DFT results

amorphous In-Ga oxide (In:Ga = 1:2), O atom (bonded to 1 In and 2 Ga; 3.32 Å from the defect) at an O vacancy (charge +2; the missing O was bonded to 3 Ga; nearest metals Ga at 2.1 Å, Ga at 2.4 Å, Ga at 2.5 Å, In at 3.2 Å and Ga at 3.3 Å)
functional: HSE06 on r²SCAN geometries
remark: such values missed their lab check; a learned potential made the glass
electric quadrupole coupling constant C_Q of the O-17 nucleus: 4.45 MHz